Crystal, Symmetry, Theory, Result, measured
trigonal PbAc₂I₂, "P-3m1, trigonal", r2SCAN+rVV10, volumetric mass density 6.85 g cm⁻³; energy relative to competing phases -15 meV atom⁻¹; cohesive energy 4.10 eV per atom, -
cubic FeRh₇, "Fm-3m, cubic", r²SCAN, volumetric mass density 11.84 g cm⁻³; energy relative to competing phases -6 meV atom⁻¹; cohesive energy 5.41 eV per atom; density of states at the Fermi energy 0.90 per eV per atom, -
orthorhombic SrPdZn, "Pnma, orthorhombic", r²SCAN, volumetric mass density 6.46 g cm⁻³; energy relative to competing phases -11 meV atom⁻¹; cohesive energy 3.02 eV per atom; density of states at the Fermi energy 0.37 per eV per atom, -
cubic SmRh₃C, "Pm-3m, cubic", r²SCAN, volumetric mass density 10.71 g cm⁻³; energy relative to competing phases 0 meV atom⁻¹; density of states at the Fermi energy 0.12 per eV per atom, -
triclinic Ba₈InCr₇F₄₀, "P1, triclinic", r2SCAN+U, volumetric mass density 4.91 g cm⁻³; energy relative to competing phases 7 meV atom⁻¹, -
monoclinic Ba₆La₂Al₄O₁₅, "Cc, monoclinic", r²SCAN, volumetric mass density 5.76 g cm⁻³; energy relative to competing phases 9 meV atom⁻¹; cohesive energy 6.11 eV per atom, -
orthorhombic InAl₂P₃, "Imm2, orthorhombic", r²SCAN, volumetric mass density 3.28 g cm⁻³; energy relative to competing phases 5 meV atom⁻¹; cohesive energy 3.91 eV per atom, -
orthorhombic Tl₅Pb, "Cmmm, orthorhombic", r²SCAN, volumetric mass density 11.27 g cm⁻³; energy relative to competing phases 8 meV atom⁻¹; cohesive energy 2.21 eV per atom; density of states at the Fermi energy 0.40 per eV per atom, -
Sr3ZnON2, P4/mmm, r2SCAN+rVV10, volumetric mass density 4.86 g cm⁻³; energy relative to competing phases 10 meV atom⁻¹; cohesive energy 4.26 eV per atom, -
orthorhombic Zr₃BeP₂, "Pnma, orthorhombic", r2SCAN+rVV10, volumetric mass density 5.96 g cm⁻³; energy relative to competing phases 17 meV atom⁻¹; cohesive energy 6.03 eV per atom; density of states at the Fermi energy 0.30 per eV per atom, -
Y2AgAl3, R-3m, r²SCAN, volumetric mass density 5.01 g cm⁻³; energy relative to competing phases 14 meV atom⁻¹; cohesive energy 4.17 eV per atom; density of states at the Fermi energy 0.59 per eV per atom, -
Ho2S3, Pnma, r²SCAN, volumetric mass density 6.67 g cm⁻³; energy relative to competing phases 21 meV atom⁻¹, "Ho2S3 (monoclinic, P21/m): density = 5.92 g/cm³"
rhombohedral LiIn₇Nb₈F₄₈, "R-3, rhombohedral", r²SCAN, volumetric mass density 3.41 g cm⁻³; energy relative to competing phases 25 meV atom⁻¹; cohesive energy 4.77 eV per atom, -
Cu2ZrSn, P63/mmc, r²SCAN, volumetric mass density 8.31 g cm⁻³; energy relative to competing phases 15 meV atom⁻¹; cohesive energy 4.48 eV per atom; density of states at the Fermi energy 0.17 per eV per atom, -
monoclinic Lu₂Ge₂O₇, "C2/m, monoclinic", r²SCAN, volumetric mass density 6.69 g cm⁻³; energy relative to competing phases 37 meV atom⁻¹; cohesive energy 6.06 eV per atom, -
trigonal Ge₂Te₃, "P-31m, trigonal", r2SCAN+rVV10, volumetric mass density 5.92 g cm⁻³; energy relative to competing phases 19 meV atom⁻¹; cohesive energy 3.14 eV per atom; density of states at the Fermi energy 0.39 per eV per atom, -
monoclinic Cu₆Zn₃Sn₃Se₄S₈, "Cm, monoclinic", r²SCAN, volumetric mass density 5.00 g cm⁻³; energy relative to competing phases 19 meV atom⁻¹; cohesive energy 3.49 eV per atom, -
monoclinic Co₂Ir, "Cm, monoclinic", r2SCAN+rVV10, volumetric mass density 14.23 g cm⁻³; energy relative to competing phases 28 meV atom⁻¹; cohesive energy 5.83 eV per atom; density of states at the Fermi energy 0.78 per eV per atom, -
half-Heusler LiMgP, F-43m, r²SCAN, volumetric mass density 1.92 g cm⁻³; energy relative to competing phases -89 meV atom⁻¹; cohesive energy 3.13 eV per atom, -
orthorhombic CaCoO₃, "Cmcm, orthorhombic", r²SCAN, volumetric mass density 4.94 g cm⁻³; energy relative to competing phases 50 meV atom⁻¹; cohesive energy 5.05 eV per atom; density of states at the Fermi energy 0.25 per eV per atom, -
cubic La₆In₂O, "Fm-3m, cubic", r2SCAN+rVV10, volumetric mass density 6.77 g cm⁻³; energy relative to competing phases 98 meV atom⁻¹; cohesive energy 4.71 eV per atom; density of states at the Fermi energy 0.76 per eV per atom, -
tetragonal BaZrN₂, "P4/nmm, tetragonal", r²SCAN, volumetric mass density 5.83 g cm⁻³; energy relative to competing phases -136 meV atom⁻¹; cohesive energy 5.86 eV per atom, -
tetragonal UNiRu₂, "P4/mmm, tetragonal", r²SCAN, volumetric mass density 13.89 g cm⁻³; energy relative to competing phases -15 meV atom⁻¹; cohesive energy 6.03 eV per atom; density of states at the Fermi energy 0.85 per eV per atom, -
tetragonal AgZnGaS₃, "I-42d, tetragonal", r2SCAN+rVV10, volumetric mass density 4.57 g cm⁻³; energy relative to competing phases 17 meV atom⁻¹; cohesive energy 3.57 eV per atom, -
orthorhombic Ca₂MnFeO₅, "Pnma, orthorhombic", r2SCAN+U, volumetric mass density 4.07 g cm⁻³; energy relative to competing phases 6 meV atom⁻¹, -
half-Heusler LuPdBi, F-43m, r2SCAN+rVV10, volumetric mass density 11.47 g cm⁻³; energy relative to competing phases -137 meV atom⁻¹; cohesive energy 4.82 eV per atom; density of states at the Fermi energy 0.01 per eV per atom, -
Li2MnTeO6, R3, r2SCAN+U, volumetric mass density 5.17 g cm⁻³; energy relative to competing phases 73 meV atom⁻¹, -
tetragonal LiCd₂GaS₄, "I-42m, tetragonal", r²SCAN, volumetric mass density 3.93 g cm⁻³; energy relative to competing phases 6 meV atom⁻¹; cohesive energy 3.28 eV per atom, -
orthorhombic PrAsO, "Imm2, orthorhombic", r²SCAN, volumetric mass density 6.08 g cm⁻³; energy relative to competing phases -34 meV atom⁻¹; density of states at the Fermi energy 0.12 per eV per atom, -
orthorhombic V₄C₃, "Cmmm, orthorhombic", revTPSS, volumetric mass density 5.81 g cm⁻³; density of states at the Fermi energy 0.62 per eV per atom, -
tetragonal MgCuAg₂, "I4/mmm, tetragonal", r²SCAN, volumetric mass density 7.89 g cm⁻³; energy relative to competing phases 67 meV atom⁻¹; cohesive energy 2.89 eV per atom; density of states at the Fermi energy 0.28 per eV per atom, -
tetragonal BaCu₉Sn₄, "I4/mcm, tetragonal", r²SCAN, volumetric mass density 8.36 g cm⁻³; energy relative to competing phases -2 meV atom⁻¹; cohesive energy 3.73 eV per atom; density of states at the Fermi energy 0.18 per eV per atom, -